Computed values

- Au2LiNaF8 (C2/m, #12): SevenNet-l3i5 (machine-learned potential) (remark: doubtful: the cell and its end members may not have kept one structure) excess enthalpy over a mechanical mixture of C2/m LiAuF4 and C2/m NaAuF4 4.915 meV/atom